DFT results

CsReF6 in R-3, (11-20) face, slab thickness = 4.0 Å; r2SCAN; surface energy: 0.07 J/m2